Simulation summary

compound & space group & method & remark & result \\
\hline
Fe$_{3}$MnN$_{4}$ & I$\bar{4}$2m & r2SCAN & - & enthalpy of formation -0.2 eV atom⁻¹ \\
VZr$_{2}$SrN$_{5}$ & P2$_{1}$/m & r2SCAN & the magnetic order is undecided & maximum local magnetic moment 0.16 μ_B; saturation magnetic polarisation J$_{s}$ 0.00 T; magnitude of the spin polarization at the Fermi level 0.00 %; FM stabilisation energy against the most favourable competing order -1 meV per magnetic atom \\
TiF$_{2}$ & P4$_{2}$/mnm & r2SCAN & - & enthalpy of formation -3.1 eV atom⁻¹ \\
RhPt$_{3}$O$_{5}$ & Pnma & r2SCAN & - & average volume per atom 12 Å³/atom \\